DFT results

Q: What does r2SCAN give for Ta₂O₅ [Cm, no. 8]?
A: The CBM effective mass is 2.31 m_e.

Q: What does PBE give for AlGa₂In₂N₅ [C222₁, no. 20] (-0.5% strain applied along the [010] axis)?
A: The CBM effective mass is 0.10 m_e.